Simulation summary

At the GGA-PBEsol level, monoclinic ZnC₂Se₂ (Pc) ((010) biaxial strain, ε = +1.2%) shows a maximum first-shell Zn–neighbour separation r_max of 2.529 Å and a strain perpendicular to the (010) plane of -0.820 %.